Computed values

Crystal	Case	Functional	Remark	Result
Fm-3m LaBi(100) on R-3m KLaTe2(10-14)	-	r²SCAN+rVV10	-	shortest interatomic distance across the interface 3.26 angstrom; interface dipole Δ 0.38 eV
Pb(111)/CaO(110) (rock salt type)	-	r²SCAN+rVV10	-	equilibrium interface separation deq 2.69 angstrom
FeNb/amorphous ZrO2 gate stack	-	r²SCAN	a learned potential made the glass	separated-electrode WF 3.814 eV; work of separation with slabs frozen at the interface geometry 3.071 J/m²
Cd(10-10)/MoSe2 monolayer	-	r²SCAN+rVV10 with HSE06 band edges	this method failed a lab check: a barrier's change between two contacts, against spectra	electron barrier height 0.531 eV; hole barrier height 1.274 eV
I-42d CuGaTe2(103)/P3121 Te(10-10) interface	-	r²SCAN+rVV10 with HSE06 band edges	-	valence band lineup (CuGaTe2 measured from Te) -0.09 eV; conduction band lineup (CuGaTe2 measured from Te) 0.70 eV
P63/mmc RhTe(10-10) on Ima2 Sr2In2O5(100)	-	r²SCAN+rVV10 with HSE06 band edges	this method failed a lab check: a barrier's change between two metals on one substrate	electron barrier height 0.13 eV; hole barrier height 2.17 eV
Mo(110) on WC-ended W2C(110) (ζ-Fe2N structure)	-	r²SCAN+rVV10	-	work of separation 5.21 J/m²; work of adhesion (limited to the metal's work of cohesion) 5.21 J/m²; Young's contact angle 57 degrees; equilibrium interface separation deq 1.55 angstrom
Sn in place of Ge or Si at the interface of Ti5Si3(0001) on Si0.5Ge0.5(111)	1.88×10¹⁴ per cm²	HSE	another sort of site lies lower; an idealized interface; the same calculation in r2SCAN failed its lab check	electron Schottky barrier height shift, doped minus undoped -0.07 eV